Relaxed structures from a DFT study of Be on Ga's site at the As core of the Lomer edge dislocation in GaAs (F-43m)

They can include metastable forms and reference structures, such as a clean host or a free molecule. Learned potentials proposed many of the starting structures, and made any amorphous part.

The defect in the dipole's cell (As280BeGa279, net moment 0.5 μB), relaxed in r2SCAN:
560
Lattice="19.9079 -20.1493 -2.0116 19.9108 20.1493 1.9971 0 0 16.0337" pbc="T T T"
Ga 19.941 -18 -0.007
As 22.039 -16.566 -0.01
As 18.064 -16.51 -0.008
Ga 20.439 -12.251 -0.008
Ga 24.433 -12.285 -0.01
Ga 16.541 -12.14 -0.003
Ga 12.618 -12.023 0.049
As 26.513 -10.885 -0.011
As 18.531 -10.754 -0.008
As 22.455 -10.814 -0.01
As 10.617 -10.683 -0.004
As 14.619 -10.698 0.002
Ga 8.627 -6.679 0
Ga 12.601 -6.68 -0.005
Ga 16.504 -6.569 -0.007
Ga 20.377 -6.477 -0.009
Ga 24.386 -6.467 -0.01
Ga 28.473 -6.376 -0.011
Ga 32.58 -6.376 -0.012
As 10.615 -5.367 -0.003
As 6.721 -5.228 -0.002
As 14.508 -5.228 -0.006
As 18.361 -5.04 -0.008
As 22.325 -5.026 -0.009
As 26.363 -4.971 -0.01
As 34.689 -4.972 -0.012
As 30.526 -4.851 -0.011
Ga 9.394 -1.244 -0.004
Ga 11.829 -1.245 -0.003
Ga 5.545 -0.826 -0.002
Ga 15.681 -0.825 -0.006
Ga 1.532 -0.743 0
Ga 19.7 -0.743 -0.007
Ga 23.74 -0.694 -0.008
Ga 37.313 -0.693 -0.013
Ga 27.837 -0.6 -0.005
Ga 33.218 -0.6 -0.008
As 19.548 -19.403 1.996
Ga 18.268 -15.091 1.995
Ga 22.249 -15.141 1.995
As 20.316 -13.674 1.994
As 24.343 -13.74 1.993
As 16.449 -13.518 1.997
Ga 18.536 -9.362 1.996
Ga 22.46 -9.367 1.994
Ga 26.504 -9.394 1.993
Ga 10.615 -9.344 2
Ga 14.63 -9.342 1.996
As 8.608 -8.02 2.002
As 12.625 -8.021 1.998
As 16.58 -7.937 1.997
As 20.476 -7.9 1.995
As 24.469 -7.928 1.994
As 28.514 -7.875 1.993
Ga 10.61 -4.035 2
Ga 6.836 -3.867 2.002
Ga 14.389 -3.867 1.998
Ga 18.167 -3.628 1.996
Ga 22.141 -3.594 1.995
Ga 26.233 -3.513 1.993
Ga 34.821 -3.514 1.992
Ga 30.527 -3.354 1.992
As 8.786 -2.519 1.999
As 12.44 -2.52 2.003
As 5.113 -2.217 2.002
As 16.115 -2.217 1.998
As 20.054 -2.149 1.997
As 24.067 -2.115 1.996
As 36.985 -2.115 1.99
As 28.231 -2.014 1.994
As 32.822 -2.015 1.992
Ga 8.18 1.905 2.001
Ga 13.045 1.904 2.001
Ga 4.048 2.097 2.003
Ga 17.181 2.095 1.998
Ga 21.201 2.148 1.998
Ga 25.148 2.215 1.997
Ga 35.906 2.216 1.991
Ga 28.831 2.74 2.003
Ga 32.221 2.74 2.002
As 10.615 3.102 2.001
As 6.238 3.463 2.001
As 14.992 3.46 2.001
As 19.101 3.581 2
As 23.078 3.638 1.998
As 26.778 3.945 2.003
As 34.274 3.944 2
Ga 8.601 7.717 2.001
Ga 12.633 7.717 2
Ga 16.709 7.862 2
Ga 20.703 7.897 2
Ga 24.602 8.009 2.001
Ga 28.527 8.126 2.048
As 10.617 9.241 2
As 14.63 9.263 2
As 18.687 9.333 2
As 22.611 9.394 1.998
As 26.526 9.452 2.006
Ga 24.637 13.58 1.997
Ga 16.758 13.682 1.999
Ga 20.765 13.671 1.998
As 18.818 15.122 1.998
As 22.78 15.108 1.997
As 30.526 4.368 2.132
Ga 12.618 -12.023 3.947
Ga 19.941 -18.001 4
As 22.039 -16.566 3.998
As 18.064 -16.51 3.999
Ga 20.439 -12.251 3.998
Ga 24.433 -12.285 3.997
Ga 16.541 -12.14 3.995
As 26.513 -10.885 3.998
As 18.531 -10.754 3.999
As 22.455 -10.814 3.998
As 10.617 -10.683 4.003
As 14.619 -10.697 3.991
Ga 8.627 -6.679 4.004
Ga 12.601 -6.68 3.999
Ga 16.504 -6.569 4
Ga 20.377 -6.477 3.999
Ga 24.387 -6.466 3.998
Ga 28.473 -6.375 3.997
Ga 32.58 -6.376 3.997
As 10.615 -5.367 4.004
As 6.721 -5.228 4.006
As 14.508 -5.228 4.002
As 18.361 -5.04 4
As 22.325 -5.026 3.999
As 26.363 -4.971 3.998
As 34.689 -4.972 3.996
As 30.526 -4.851 3.997
Ga 9.394 -1.244 4.004
Ga 11.829 -1.246 4.006
Ga 5.545 -0.826 4.007
Ga 15.681 -0.825 4.002
Ga 1.531 -0.743 4.008
Ga 19.7 -0.743 4.001
Ga 23.742 -0.693 4
Ga 37.311 -0.692 3.994
Ga 27.84 -0.604 3.998
Ga 33.214 -0.604 3.996
As 7.745 0.523 4.005
As 13.483 0.521 4.006
As 3.671 0.693 4.007
As 17.559 0.691 4.003
As 21.593 0.745 4.001
As 25.633 0.822 4
As 35.421 0.822 3.994
As 29.284 1.363 3.997
As 31.768 1.362 3.996
Ga 10.616 4.631 4.005
Ga 6.4 4.908 4.005
Ga 14.831 4.905 4.005
Ga 18.892 5.006 4.003
Ga 22.876 5.057 4.002
Ga 26.743 5.346 3.998
Ga 34.31 5.346 3.995
Be 30.528 5.557 3.997
As 8.581 6.21 4.005
As 12.652 6.21 4.005
As 16.798 6.406 4.005
As 20.826 6.472 4.003
As 24.694 6.632 4
As 28.679 6.737 3.997
As 32.375 6.738 3.995
Ga 10.618 10.747 4.005
Ga 14.64 10.755 4.004
Ga 18.682 10.78 4.004
Ga 22.606 10.787 4.001
Ga 26.512 10.808 4
As 16.674 12.22 4.004
As 20.666 12.248 4.002
As 24.562 12.212 4.001
As 12.63 12.274 4.004
Ga 22.973 16.52 4.001
Ga 19.002 16.555 4.002
As 21.087 18 4.001
As 30.526 4.368 5.862
Ga 28.527 8.125 5.947
As 19.548 -19.403 6.004
Ga 18.285 -15.093 6.002
Ga 22.255 -15.142 6.003
As 20.326 -13.673 6.002
As 24.347 -13.74 6.002
As 16.472 -13.515 6.003
Ga 18.535 -9.362 6.003
Ga 22.46 -9.368 6.002
Ga 26.504 -9.394 6.002
Ga 10.615 -9.34 5.999
Ga 14.623 -9.349 5.993
As 8.608 -8.019 6.009
As 12.625 -8.02 6.004
As 16.575 -7.942 6.001
As 20.475 -7.9 6.003
As 24.468 -7.928 6.002
As 28.514 -7.875 6.002
Ga 10.61 -4.036 6.008
Ga 6.836 -3.867 6.01
Ga 14.389 -3.867 6.006
Ga 18.167 -3.628 6.004
Ga 22.141 -3.595 6.004
Ga 26.233 -3.513 6.003
Ga 34.821 -3.514 6.001
Ga 30.527 -3.354 6.002
As 8.786 -2.519 6.007
As 12.439 -2.52 6.011
As 5.113 -2.218 6.011
As 16.115 -2.217 6.007
As 20.054 -2.149 6.005
As 24.067 -2.115 6.003
As 36.985 -2.115 5.998
As 28.231 -2.015 6.002
As 32.822 -2.015 6
Ga 8.181 1.905 6.009
Ga 13.045 1.904 6.009
Ga 4.049 2.097 6.011
Ga 17.181 2.095 6.006
Ga 21.2 2.148 6.004
Ga 25.148 2.215 6.002
Ga 35.906 2.216 5.996
Ga 28.831 2.74 5.99
Ga 32.222 2.74 5.989
As 10.615 3.102 6.009
As 6.238 3.463 6.009
As 14.992 3.46 6.01
As 19.101 3.581 6.008
As 23.078 3.638 6.006
As 26.778 3.945 5.994
As 34.275 3.945 5.99
Ga 8.601 7.717 6.009
Ga 12.633 7.717 6.008
Ga 16.709 7.862 6.008
Ga 20.704 7.897 6.006
Ga 24.602 8.01 5.999
As 10.617 9.241 6.009
As 14.63 9.263 6.008
As 18.687 9.332 6.008
As 22.611 9.394 6.005
As 26.526 9.452 5.994
Ga 24.637 13.579 6.005
Ga 16.758 13.682 6.008
Ga 20.765 13.671 6.006
As 18.818 15.122 6.006
As 22.78 15.108 6.006
Ga 30.527 5.544 7.937
Ga 19.943 -18.002 8.008
As 22.041 -16.566 8.007
As 18.068 -16.509 8.007
Ga 20.441 -12.25 8.007
Ga 24.434 -12.285 8.006
Ga 16.545 -12.142 8.006
Ga 12.628 -11.989 8
As 26.513 -10.885 8.006
As 18.533 -10.754 8.008
As 22.456 -10.813 8.006
As 10.617 -10.673 8.01
As 14.634 -10.681 8.007
Ga 8.626 -6.679 8.013
Ga 12.601 -6.68 8.008
Ga 16.502 -6.572 8.006
Ga 20.376 -6.477 8.007
Ga 24.386 -6.467 8.007
Ga 28.473 -6.376 8.006
Ga 32.58 -6.376 8.005
As 10.616 -5.368 8.012
As 6.721 -5.228 8.014
As 14.508 -5.228 8.01
As 18.359 -5.042 8.007
As 22.324 -5.027 8.008
As 26.363 -4.972 8.006
As 34.689 -4.972 8.004
As 30.526 -4.851 8.006
Ga 9.394 -1.245 8.013
Ga 11.829 -1.246 8.014
Ga 5.545 -0.826 8.015
Ga 15.681 -0.826 8.011
Ga 1.532 -0.743 8.016
Ga 19.699 -0.743 8.009
Ga 23.74 -0.694 8.007
Ga 37.313 -0.693 8.002
Ga 27.837 -0.599 8.001
Ga 33.217 -0.598 7.999
As 7.745 0.522 8.013
As 13.483 0.52 8.014
As 3.671 0.693 8.015
As 17.559 0.691 8.011
As 21.593 0.746 8.009
As 25.631 0.823 8.007
As 35.423 0.824 8
As 29.286 1.374 7.99
As 31.767 1.374 7.99
Ga 10.616 4.631 8.013
Ga 6.403 4.908 8.013
Ga 14.828 4.905 8.013
Ga 18.885 5.005 8.011
Ga 22.858 5.055 8.008
Ga 26.692 5.313 7.998
Ga 34.361 5.313 7.995
As 8.582 6.211 8.013
As 12.651 6.21 8.013
As 16.794 6.406 8.013
As 20.815 6.474 8.011
As 24.671 6.634 8.006
As 28.532 6.839 7.992
As 32.523 6.839 7.989
Ga 10.618 10.747 8.013
Ga 14.64 10.755 8.012
Ga 18.683 10.779 8.011
Ga 22.608 10.786 8.008
Ga 26.52 10.8 7.996
As 16.675 12.22 8.012
As 20.667 12.247 8.01
As 24.568 12.206 8.005
As 12.63 12.274 8.013
Ga 22.973 16.52 8.01
Ga 19.002 16.555 8.01
As 21.087 18 8.009
As 19.549 -19.404 10.013
Ga 18.288 -15.094 10.012
Ga 22.256 -15.142 10.011
As 20.328 -13.673 10.011
As 24.347 -13.74 10.01
As 16.474 -13.515 10.013
Ga 18.536 -9.362 10.013
Ga 22.46 -9.367 10.011
Ga 26.504 -9.394 10.01
Ga 10.616 -9.337 10.016
Ga 14.629 -9.339 10.013
As 8.607 -8.018 10.019
As 12.626 -8.018 10.014
As 16.58 -7.937 10.013
As 20.476 -7.9 10.012
As 24.469 -7.928 10.011
As 28.514 -7.875 10.01
Ga 10.61 -4.037 10.017
Ga 6.836 -3.868 10.019
Ga 14.389 -3.869 10.014
Ga 18.165 -3.631 10.013
Ga 22.14 -3.595 10.012
Ga 26.233 -3.512 10.009
Ga 34.82 -3.512 10.007
Ga 30.527 -3.353 10.009
As 8.786 -2.52 10.016
As 12.44 -2.521 10.02
As 5.113 -2.218 10.019
As 16.115 -2.217 10.015
As 20.053 -2.15 10.013
As 24.066 -2.114 10.011
As 36.985 -2.114 10.006
As 28.232 -2.011 10.006
As 32.821 -2.011 10.004
Ga 8.181 1.905 10.017
Ga 13.045 1.904 10.017
Ga 4.049 2.096 10.019
Ga 17.18 2.095 10.015
Ga 21.198 2.146 10.013
Ga 25.14 2.211 10.011
Ga 35.914 2.212 10.005
Ga 28.8 2.693 10.005
Ga 32.253 2.692 10.005
As 10.615 3.102 10.017
As 6.239 3.463 10.017
As 14.991 3.46 10.018
As 19.1 3.581 10.016
As 23.074 3.639 10.014
As 26.775 3.942 10.008
As 34.278 3.942 10.005
As 30.526 4.296 9.989
Ga 8.601 7.717 10.017
Ga 12.633 7.717 10.017
Ga 16.708 7.862 10.017
Ga 20.701 7.897 10.015
Ga 24.598 8.008 10.01
Ga 28.516 8.161 9.999
As 10.617 9.241 10.017
As 14.629 9.263 10.017
As 18.686 9.333 10.017
As 22.609 9.395 10.014
As 26.51 9.468 10.01
Ga 24.639 13.576 10.01
Ga 16.758 13.682 10.016
Ga 20.766 13.671 10.015
As 18.818 15.122 10.014
As 22.782 15.105 10.012
Ga 19.943 -18.002 12.017
As 22.041 -16.566 12.015
As 18.068 -16.509 12.017
Ga 20.441 -12.25 12.016
Ga 24.434 -12.285 12.015
Ga 16.545 -12.142 12.02
Ga 12.628 -11.989 12.03
As 26.513 -10.885 12.015
As 18.533 -10.754 12.017
As 22.456 -10.813 12.015
As 10.617 -10.673 12.023
As 14.634 -10.681 12.02
Ga 8.626 -6.679 12.025
Ga 12.601 -6.68 12.02
Ga 16.502 -6.572 12.021
Ga 20.377 -6.477 12.016
Ga 24.387 -6.465 12.015
Ga 28.473 -6.375 12.014
Ga 32.58 -6.375 12.014
As 10.616 -5.368 12.022
As 6.721 -5.228 12.024
As 14.508 -5.228 12.02
As 18.359 -5.042 12.018
As 22.325 -5.026 12.016
As 26.364 -4.969 12.015
As 34.688 -4.969 12.013
As 30.526 -4.849 12.014
Ga 9.394 -1.245 12.02
Ga 11.829 -1.246 12.022
Ga 5.545 -0.826 12.023
Ga 15.68 -0.826 12.019
Ga 1.532 -0.744 12.024
Ga 19.699 -0.744 12.017
Ga 23.739 -0.695 12.016
Ga 37.314 -0.695 12.011
Ga 27.832 -0.612 12.015
Ga 33.222 -0.611 12.012
As 7.745 0.522 12.021
As 13.482 0.52 12.022
As 3.672 0.692 12.023
As 17.558 0.691 12.019
As 21.592 0.745 12.017
As 25.63 0.822 12.017
As 35.423 0.823 12.01
As 29.283 1.358 12.014
As 31.768 1.357 12.013
Ga 10.616 4.631 12.021
Ga 6.403 4.907 12.022
Ga 14.828 4.905 12.021
Ga 18.884 5.005 12.02
Ga 22.855 5.054 12.018
Ga 26.685 5.308 12.015
Ga 34.369 5.308 12.012
Ga 30.528 5.574 12.013
As 8.582 6.21 12.022
As 12.651 6.21 12.021
As 16.793 6.406 12.021
As 20.814 6.474 12.02
As 24.669 6.634 12.017
As 28.521 6.841 12.015
As 32.534 6.842 12.012
Ga 10.618 10.747 12.022
Ga 14.639 10.755 12.021
Ga 18.682 10.78 12.021
Ga 22.606 10.786 12.018
Ga 26.513 10.81 12.017
As 16.674 12.22 12.021
As 20.666 12.247 12.019
As 24.562 12.212 12.018
As 12.63 12.274 12.021
Ga 22.974 16.517 12.018
Ga 19.003 16.554 12.019
As 21.088 17.998 12.017
As 19.548 -19.403 14.022
Ga 18.285 -15.093 14.022
Ga 22.255 -15.142 14.02
As 20.327 -13.673 14.02
As 24.347 -13.74 14.019
As 16.472 -13.515 14.024
Ga 18.535 -9.362 14.022
Ga 22.46 -9.368 14.019
Ga 26.504 -9.394 14.019
Ga 10.616 -9.34 14.034
Ga 14.623 -9.349 14.034
As 8.608 -8.02 14.029
As 12.625 -8.02 14.025
As 16.575 -7.942 14.026
As 20.475 -7.9 14.021
As 24.468 -7.928 14.019
As 28.514 -7.875 14.018
Ga 10.61 -4.036 14.026
Ga 6.836 -3.867 14.028
Ga 14.389 -3.867 14.024
Ga 18.167 -3.628 14.021
Ga 22.141 -3.595 14.02
Ga 26.233 -3.512 14.021
Ga 34.82 -3.512 14.019
Ga 30.527 -3.354 14.019
As 8.786 -2.519 14.024
As 12.44 -2.52 14.028
As 5.113 -2.217 14.028
As 16.115 -2.217 14.023
As 20.054 -2.149 14.022
As 24.066 -2.114 14.021
As 36.985 -2.114 14.016
As 28.232 -2.011 14.023
As 32.821 -2.011 14.021
Ga 8.181 1.905 14.026
Ga 13.045 1.904 14.026
Ga 4.049 2.096 14.028
Ga 17.18 2.095 14.023
Ga 21.198 2.146 14.022
Ga 25.14 2.211 14.022
Ga 35.914 2.212 14.016
Ga 28.8 2.693 14.022
Ga 32.253 2.692 14.021
As 10.615 3.102 14.026
As 6.239 3.463 14.026
As 14.991 3.46 14.026
As 19.1 3.581 14.024
As 23.074 3.639 14.023
As 26.775 3.942 14.023
As 34.278 3.942 14.02
As 30.526 4.295 14.037
Ga 8.601 7.717 14.026
Ga 12.633 7.717 14.025
Ga 16.707 7.862 14.025
Ga 20.701 7.897 14.024
Ga 24.598 8.008 14.024
Ga 28.516 8.161 14.03
As 10.617 9.241 14.026
As 14.629 9.263 14.025
As 18.686 9.333 14.025
As 22.609 9.395 14.023
As 26.51 9.468 14.024
Ga 24.639 13.576 14.025
Ga 16.757 13.683 14.024
Ga 20.766 13.671 14.024
As 18.818 15.122 14.023
As 22.782 15.105 14.023
As 7.745 0.523 16.03
As 13.483 0.521 16.031
As 3.671 0.693 16.032
As 17.559 0.692 16.028
As 21.593 0.746 16.027
As 25.631 0.823 16.027
As 35.423 0.824 16.021
As 29.286 1.374 16.037
As 31.767 1.373 16.036
Ga 10.616 4.631 16.03
Ga 6.403 4.907 16.03
Ga 14.828 4.905 16.03
Ga 18.885 5.005 16.029
Ga 22.858 5.055 16.028
Ga 26.692 5.313 16.033
Ga 34.362 5.312 16.03
As 8.582 6.21 16.03
As 12.651 6.21 16.03
As 16.794 6.406 16.03
As 20.815 6.474 16.029
As 24.671 6.634 16.027
As 28.532 6.839 16.037
As 32.523 6.839 16.035
Ga 10.618 10.747 16.03
Ga 14.64 10.755 16.029
Ga 18.683 10.78 16.029
Ga 22.608 10.787 16.028
Ga 26.52 10.8 16.038
As 16.675 12.22 16.028
As 20.667 12.247 16.028
As 24.568 12.206 16.03
As 12.63 12.274 16.029
Ga 22.973 16.52 16.026
Ga 19.003 16.555 16.027
As 21.087 18 16.026
Ga 30.528 5.544 16.09
